According to r2SCAN meta-GGA, a (110)-oriented tetragonal La4AgIn surface (P4/mmm, No. 123) (5.5-Å-thick slab) has a specific surface energy of 0.69 J m-2.